- BaAu6O4 (Fm-3m): r²SCAN, with a core hole mean EB(O 1s) with the core hole included 530.32 eV, largest O 1s core-level shift between any two sites 0.00 eV
- Ho3N2 (P-3m1): phonons alone in r²SCAN, at 300 K electron mean free path λ at 300 K (r2SCAN) 9.4 nm
- Cr2O3F (Pmn21): r²SCAN G 97 GPa, Young modulus 253 GPa
- GeTe2O8 (C2/m): vdW-DF3-opt2 net spin moment 0.00 μB/atom
- V6Pd2Au7N3 (P-3m1): r²SCAN (remark: the magnetic order is undecided) largest site-resolved magnetic moment 0.47 μ_B, saturation magnetisation μ_0M_s 0.00 T, absolute DOS spin polarization at EF 0.00 %
- La3PdGa3Si2 (P-62m), spin-orbit: if heavy: r²SCAN r2SCAN resistivity of a square wire of width 8 nm at 300 K, including any spin-orbit correction 111.6 uOhm cm
- Pb3SeS2 (I4/mmm): HSE06 calculated smallest direct gap 0.80 eV
- SrMgZnTeO6 (P-3): r²SCAN G 51 GPa, Young modulus 131 GPa